{"compound": "amorphous SiO2 with a surface OH density of 4.1 nm⁻²", "system": "C atom (in C12H33HfN4; bonded to 3 H and N; C-N 1.48 Å) of reacted Hf(NEtMe)4 (turned into C12H33HfN4 (with H from the slab, on O)), coverage 0.69 × 10¹⁴ cm⁻²", "method": "r2SCAN ΔSCF on r2SCAN+rVV10 geometries", "remark": "not checked against measurements; one small patch, and a learned potential made the glass; the surface is metastable, as it has a lower form; other products may be lower", "core-level C 1s binding-energy shift (relative to C bonded to 3 H and N in gaseous Hf(NEtMe)4) [eV]": -0.08, "initial-state part of the C 1s shift (relative to C bonded to 3 H and N in gaseous Hf(NEtMe)4) [eV]": 0.54, "final-state (screening) part of the C 1s shift (relative to C bonded to 3 H and N in gaseous Hf(NEtMe)4) [eV]": -0.62}
{"compound": "an O vacancy in amorphous In-Ga-Zn oxide (In:Ga:Zn = 4:2:3)", "system": "168-atom sample no. 6", "method": "HSE06", "remark": "a learned potential made the glass; not checked against measurements; corrected for the glass's own relaxation", "long-range migration barrier from the deepest site (charge +2) [eV]": 1.26}
{"compound": "vanadium disilicide (VSi2)", "space_group": "P6_222", "system": "platinum-on-vanadium substitution", "method": "r2SCAN + defect scattering theory", "remark": "not checked against measurements; only the initial slope, as a whole at.% may add far less", "residual resistivity in the dilute limit (averaged over directions) [μΩ cm per at.%]": 71.9, "residual resistivity in the dilute limit (along a) [μΩ cm per at.%]": 87.3, "residual resistivity in the dilute limit (along c) [μΩ cm per at.%]": 41.2}
{"compound": "reaction Ru(acac)* + O* → Ru(CH3C(O)CHC(CH2)O)* + OH* on Ru(10-11)", "system": "acac: acetylacetonate", "method": "r2SCAN+rVV10//rev-vdW-DF2", "remark": "the same calculation in rev-vdW-DF2 missed its lab check; close to its periodic image, so may depend on the cell's size; the barrier may be too low, as DFT didn't follow the whole path", "activation barrier from the separately adsorbed reactants [eV]": 1.16}